Computed values

crystal & space group & theory & remark & magnetic moment [Bohr magnetons per atom] \\
\hline
MoCl3 & P-31m & r²SCAN+U & - & 0.00 \\
Cs2KAcI6 & P2_1/c & r²SCAN+rVV10 & - & 0.00 \\
K2PdBr2Cl4 & I4/mmm & HSEsol & - & 0.00 \\
NaBaNbO4 & P-3m1 & PBE & - & 0.00 \\
MnO & F-43m & r²SCAN+U & - & 0.00 \\
Li4Ni3Fe4O11 & Imm2 & r²SCAN+U & - & 0.00 \\
ordered LiGa0.5Al0.5O2 & R3m & r2SCAN & - & 0.00 \\
MgPt(CN)2 & R-3m & r2SCAN & - & 0.00 \\
SrLaNiRuO4 & I-4m2 & r²SCAN+U & - & 0.38 \\
NaY2NbO6 & R3 & r²SCANh & - & 0.00 \\
Ru3Pd & P6_3/mmc & r2SCAN & - & 0.00 \\
Li11MoTc9O40 & Amm2 & r2SCAN & - & 0.00 \\
zircon-type TbAsO4 & - & PBE & 4f moments left out & 0.00 \\
LiBr3 & C2/m & r²SCAN+rVV10 & - & 0.00 \\
LiNiSi2 & Cmcm & PBE & - & 0.00 \\
Pu2RuHg & P4/mmm & PBE & - & 1.11 \\
MnFe5Al4 & P4/m & PBEsol & - & 0.01 \\
Sr2Mn5Sb4F2 & P-4m2 & r2SCAN & the magnetic order is undecided & 0.38 \\
CeNi2Pt3 & P6/mmm & PBE & - & 0.05 \\
NiO(OH) & Cm & r²SCAN+rVV10 & the magnetic order is undecided & 0.25 \\
Cs2SiF6 & Fm-3m & PBE & - & 0.00 \\
Li4GeO4 & Cmcm & HSE06 & - & 0.00 \\
LaGdAu & I4mm & r2SCAN & - & 2.90 \\
RhGa3 & P4_2/mnm & r2SCAN & - & 0.00 \\